Calculated properties

Calculations on C$_{32}$H$_{22}$F$_2$N$_6$NiS$_4$ in P$\bar{1}$ with r2SCAN+rVV10 yield an effective electron mass along a direction 11° from [010] of 15 m_0, an effective mass of electrons at an angle of 8° to the normal of the (100) plane of 19 m_0 and an electron effective mass m$_e$* at 11° from the (001) normal of 39 m_0.